Calculated properties

Formula  System  Functional  Remark  Solute segregation energy from its most stable site in bulk Al to the most favourable segregation site (negative for exothermic segregation) [eV]
fcc Al Σ5 (310)[001] symmetric tilt grain boundary with Si segregant  0.99 solute atoms per nm²  RPBE  the same calculation in r2SCAN missed its lab check  -0.21